{"formula": "wz-ZnO with a cation-site Ca concentration of 25%", "case": "(0001) film at +1% biaxial strain, one quasi-random Zn36Ca12O48 cell, single domain", "xc": "PBEsol", "remark": "the same calculation in r2SCAN+rVV10 missed its lab check", "piezoelectric constant d33,f of a clamped film (along its normal) [pm/V]": 14.95}
{"formula": "polar orthorhombic (Pca21) ZrO2 with Bi on 12.5% of the cation sites and compensating vacancies on 3.12% of the O sites", "case": "stress-free, one quasi-random Zr28Bi4O62 cell, single domain, axis 1 the long one and 3 along the polarization as counted from fluorite", "xc": "LDA", "remark": "not checked against measurements", "piezoelectric constant d33,f of a clamped film (along c) [pm/V]": -5.70}
{"formula": "polar orthorhombic (Pca21) HfO2 with Be on 3.12% of the cation sites and compensating vacancies on 1.56% of the O sites", "case": "(001) film at +2% biaxial strain, one quasi-random Hf31BeO63 cell, single domain, axis 1 the long one and 3 along the polarization as counted from fluorite", "xc": "r2SCAN+rVV10", "remark": "not checked against measurements", "piezoelectric constant d33,f of a clamped film (along its normal) [pm/V]": -7.04}
{"formula": "wz-AlN with a cation-site B concentration of 8.33%", "case": "(0001) film at +3% biaxial strain, one quasi-random Al44B4N48 cell, single domain", "xc": "LDA", "remark": "the same calculation in r2SCAN+rVV10 missed its lab check", "piezoelectric constant d33,f of a clamped film (along its normal) [pm/V]": 8.11}
{"formula": "Y- and Nb-codoped o-HfO2 (Pca2₁), Y at 6.25% and Nb at 6.25% of the cation sublattice", "case": "(001) film at 0% biaxial strain, one quasi-random Hf28Y2Nb2O64 cell, single domain, axis 1 the long one and 3 along the polarization as counted from fluorite", "xc": "PBEsol", "remark": "not checked against measurements", "piezoelectric constant d33,f of a clamped film (along its normal) [pm/V]": -3.67}
{"formula": "wz-GaN with a cation-site Lu concentration of 33.3%", "case": "(0001) film at +1% biaxial strain, one quasi-random Ga32Lu16N48 cell, single domain", "xc": "r2SCAN", "remark": "the same calculation in r2SCAN+rVV10 missed its lab check", "piezoelectric constant d33,f of a clamped film (along its normal) [pm/V]": 9.35}
{"formula": "wz-GaN with a cation-site Y concentration of 8.33%", "case": "(0001) film at -2% biaxial strain, one quasi-random Ga44Y4N48 cell, single domain", "xc": "r2SCAN+rVV10", "remark": "this method missed its lab check", "piezoelectric constant d33,f of a clamped film (along its normal) [pm/V]": 2.11}
{"formula": "polar orthorhombic (Pca21) HfO2 with Sr on 3.12% of the cation sites and compensating vacancies on 1.56% of the O sites", "case": "(111) film at +3% biaxial strain, one quasi-random Hf31SrO63 cell, single domain, axis 1 the long one and 3 along the polarization as counted from fluorite", "xc": "LDA", "remark": "not checked against measurements; functionals disagree widely", "piezoelectric constant d33,f of a clamped film (along its normal) [pm/V]": 4.31}